First-principles data

Within r²SCAN on r²SCAN+rVV10 geometries, an O atom (in CH3AlClO3; bonded to 2 O; accepting an H bond from O) of the adsorbed product of the step O-AlMeCl* + O3 → O-AlCl(OOOMe)* (earlier: AlMe2Cl monomer binds at O-H and loses Me as CH4) on hydroxylated α-Al2O3(0001), with 15.3 bridging OH per nm² (coverage 0.73 per nm²) (remark: the product may have lower forms; less sure, as electrons probably drifted into a level that the hole pulls down) is found to have a Bader charge of O (with the core hole, counting its charge) of -0.03 e and an adsorbate's gain of Bader electrons with the core hole (which overstates the charge transfer) of 0.17.
Within DD-RSH-CAM, Br on As's site in Al4Sb3As (P-43m) (an ordered alloy) (remark: this charge state isn't settled) is found to have a distance from the Br atom to its nearest neighbour, Al (charge 0) of 2.53 Å and a displacement of the Br atom from the lattice site (charge 0) of 1.08 Å.
H3O⁺-driven hydrolytic Si–C bond breaking in aqueous solution for SiF3–CH2OH, a cluster model of an unexposed or plasma-treated low-k film (3 additional explicit water molecules, 1 M etchant, associative mechanism) was studied in B3LYP-D4/C-PCM (remark: this method missed its lab check; probably too high, as the hydronium must stay beside the bond), where its Gibbs energy rise at 25 °C (between the two points that set ωB97M-V's barrier) equals 176.2 kJ/mol.
The reaction Cl* + H* → HCl(g) (recombinative desorption) at two top atoms that face each other across a trough (Al-Cl and N-H) on (10-10) face of AlN, otherwise bare (A_cell = 1.23 nm²) was studied in r²SCAN+rVV10, where its zero-point correction to the reaction energy (to the separated products) equals -0.14 eV.
Within r2SCAN, a Zn atom (bonded to 3 O; to 5 O without the defect; 3.19 Å from the defect) at an O vacancy holding one H (charge +1; as H on metal; the missing O was bonded to 1 In and 3 Zn; nearest metals In at 2.0 Å, Zn at 2.1 Å, Zn at 2.3 Å, Zn at 3.1 Å and Zn at 3.2 Å) in indium zinc oxide (amorphous, 1 In per 5 Zn) (remark: not checked against measurements; a learned potential made the glass; without the cell's charged background, about 0.2 eV higher per unit of positive charge; with the core hole its sign may differ) is found to have an initial-state Zn 1s binding-energy shift (relative to its element's mean in the defect-free film) of 0.86 eV and an initial-state Zn 1s binding-energy shift (relative to the same atom without the defect) of 0.89 eV.
A Ga atom (neighbours O at 1.79, 1.84, 1.87 and 1.89 Å; nearest metal Zn at 2.80 Å; 6.04 Å from the defect) at an O vacancy holding one H (charge 0; as H on metal; the missing O was bonded to 1 Ga and 3 Zn; nearest metals Zn at 1.7 Å, Zn at 2.0 Å, Ga at 2.2 Å, Zn at 2.7 Å and Zn at 3.0 Å) in gallium zinc oxide (amorphous, 1 Ga per 1 Zn) was studied in r2SCAN (remark: not checked against measurements; a learned potential made the glass; it may ionize in a larger cell; this method's Ga and In couplings were 30 to 70% too small in two measured radicals; the isotropic part lacks core polarization; this form is never the stable one in HSE06), where its isotropic ⁶⁹Ga hyperfine coupling equals 91.9 MHz, its principal ⁶⁹Ga hyperfine value (smallest in size) equals 90.0 MHz, its principal ⁶⁹Ga hyperfine value (middle in size) equals 90.3 MHz and its principal ⁶⁹Ga hyperfine value (largest in size) equals 95.3 MHz.
Within HSE06-D3(BJ)//r²SCAN+rVV10, the ligand transfer F* + Zn(CH3)2 → CH3* + ZnF(CH3), which hands CH3 to a top Sc atom (originally bonded to 5 F) on ScF3(100) slab at its fivefold-coordinated site (1.62 nm² slab cell) (remark: r2SCAN+rVV10 missed its lab check on barriers; no saddle was found; the product has a lower form) is found to have an activation barrier (from the adsorbed state) of 3.18 eV and an overall barrier (largest rise from any state to a later one, desorption included) of 3.18 eV.
Within r²SCAN on r²SCAN+rVV10 geometries, one Kr atom in amorphous MgSiO3 (at one cell's lowest site, centred 2.3 Å from the nearest atom of the undisturbed glass, closest contact Kr to O 2.71 Å) (remark: not checked against measurements; a learned potential made the glass) is found to have a solution energy (from the free gas, negative if bound) of 1.45 eV.
Within r²SCAN ΔSCF on r²SCAN+rVV10 geometries, a C atom (in C4H10Al; bonded to 3 H and C; one of 2 alike) of the adsorbed product of the step O-H* + AlEt3 → O-AlEt2* + C2H6 on hydroxylated monoclinic ZrO2(001) surface (7.5 bridging OH/nm²) (areal coverage of 0.93 per square nanometer) (remark: not checked against measurements; the product may have lower forms) is found to have a core-level C 1s binding-energy shift (relative to C bonded to 3 H and C in gaseous AlEt3) of -1.17 eV, an initial-state part of the C 1s shift (relative to C bonded to 3 H and C in gaseous AlEt3) of -0.17 eV and a final-state (screening) part of the C 1s shift (relative to C bonded to 3 H and C in gaseous AlEt3) of -1.00 eV.
The point defect Ag_i in HfZrO4 (HZO) (No. 65) (μi = μi(pure element) for every species) was studied in rev-vdW-DF2 with HSE06 band edges (remark: a lower state may be missing; not checked against measurements), where its formation energy with Fermi level in mid gap equals 3.54 eV and its most stable charge with Fermi level in mid gap equals 1 e.
the aqueous cleavage of the Si-O bond of SiF3-OGa(OH)2(H2O) (a cluster model of a silicate of Ga) by OH⁻ (3 further explicit waters, etchant at 1 mol/L, associative path) was studied in ωB97M-V/SMD//B3LYP-D4 (remark: this method missed its lab check; the vibrations don't confirm a saddle; includes the metal's uptake of water; the metal may hold too few waters; forms with a further bridge, which can be much lower, were left out), where its Gibbs energy of the fourth transition state relative to the separated reactants (Si-O breaks and H transfer, 25 °C) equals -37.1 kJ/mol.
Within HISS, N_O in amorphous Ga-Zn oxide (Ga:Zn = 5:1) (O site originally coordinated by three Ga atoms at 1.84, 1.88 and 1.90 Å) (remark: a learned potential made the glass; not checked against measurements, and a related check on crystals missed; one site in one model) is found to have a reaction energy of filling the O vacancy (negative if favourable) (from ½N2, charge 0 when empty and -1 when filled, Fermi level at the conduction band minimum) of -1.88 eV and a reaction energy of filling the O vacancy (negative if favourable) (from ½N2, charge +2 when empty and -1 when filled, Fermi level at the conduction band minimum) of -4.40 eV.